{"compound": "Zr₃Si", "space_group": "P4₂/n", "method": "r2SCAN", "rms displacement along one axis at 298 K (Zr) [Å]": 0.075, "rms displacement along one axis at 298 K (Si) [Å]": 0.074}
{"compound": "NiAs-type AlP", "space_group": "P63/mmc", "method": "r2SCAN", "rms displacement along one axis at 298 K (Al) [Å]": 0.089, "rms displacement along one axis at 298 K (P) [Å]": 0.077}
{"compound": "Ac₂NiO₄", "space_group": "I4/mmm", "method": "r2SCAN+U", "rms displacement along one axis at 298 K (Ni) [Å]": 0.077, "rms displacement along one axis at 298 K (Ac) [Å]": 0.072, "rms displacement along one axis at 298 K (O) [Å]": 0.100}
{"compound": "Ba₂FeO₃F", "space_group": "P4/nmm", "method": "r2SCAN+U", "rms displacement along one axis at 298 K (Ba) [Å]": 0.079, "rms displacement along one axis at 298 K (Fe) [Å]": 0.071, "rms displacement along one axis at 298 K (O) [Å]": 0.088, "rms displacement along one axis at 298 K (F) [Å]": 0.129}
{"compound": "Mg₂In₂SeS₄", "space_group": "P3̄m1", "method": "r2SCAN+rVV10", "rms displacement along one axis at 298 K (Mg) [Å]": 0.118, "rms displacement along one axis at 298 K (In) [Å]": 0.112, "rms displacement along one axis at 298 K (Se) [Å]": 0.099, "rms displacement along one axis at 298 K (S) [Å]": 0.111}
{"compound": "BaB4O7", "space_group": "Pmn21", "method": "r2SCAN", "rms displacement along one axis at 298 K (Ba) [Å]": 0.068, "rms displacement along one axis at 298 K (B) [Å]": 0.059, "rms displacement along one axis at 298 K (O) [Å]": 0.063}
{"compound": "Sc₂V₃O₈", "space_group": "P1̄", "method": "r2SCAN+U", "rms displacement along one axis at 298 K (Sc) [Å]": 0.063, "rms displacement along one axis at 298 K (V) [Å]": 0.061, "rms displacement along one axis at 298 K (O) [Å]": 0.073}
{"compound": "Cr23C6-type Hf₃Ni₂₀B₆", "method": "r2SCAN", "rms displacement along one axis at 298 K (Hf) [Å]": 0.062, "rms displacement along one axis at 298 K (Ni) [Å]": 0.066, "rms displacement along one axis at 298 K (B) [Å]": 0.074}
{"compound": "γ-LiAlSiO₄", "method": "r2SCAN", "rms displacement along one axis at 298 K (Li) [Å]": 0.116, "rms displacement along one axis at 298 K (Al) [Å]": 0.074, "rms displacement along one axis at 298 K (Si) [Å]": 0.071, "rms displacement along one axis at 298 K (O) [Å]": 0.091}
{"compound": "Ba₂TiSnO₆", "space_group": "Fm3̄m", "method": "r2SCAN", "rms displacement along one axis at 298 K (Ba) [Å]": 0.071, "rms displacement along one axis at 298 K (Ti) [Å]": 0.061, "rms displacement along one axis at 298 K (Sn) [Å]": 0.050, "rms displacement along one axis at 298 K (O) [Å]": 0.078}
{"compound": "SrCa₂Bi₂", "space_group": "P3̄m1", "method": "r2SCAN+rVV10", "rms displacement along one axis at 298 K (Sr) [Å]": 0.123, "rms displacement along one axis at 298 K (Ca) [Å]": 0.122, "rms displacement along one axis at 298 K (Bi) [Å]": 0.114}
{"compound": "LaSF", "space_group": "P6₃/mmc", "method": "r2SCAN", "rms displacement along one axis at 298 K (La) [Å]": 0.078, "rms displacement along one axis at 298 K (S) [Å]": 0.093, "rms displacement along one axis at 298 K (F) [Å]": 0.102}
{"compound": "RbAl(NH₂)₄", "space_group": "P4/n", "method": "r2SCAN+rVV10", "rms displacement along one axis at 298 K (Rb) [Å]": 0.173, "rms displacement along one axis at 298 K (Al) [Å]": 0.117, "rms displacement along one axis at 298 K (N) [Å]": 0.151, "rms displacement along one axis at 298 K (H) [Å]": 0.199}
{"compound": "Si2Se", "space_group": "Cmcm", "method": "r2SCAN+rVV10", "rms displacement along one axis at 298 K (Si) [Å]": 0.099, "rms displacement along one axis at 298 K (Se) [Å]": 0.115}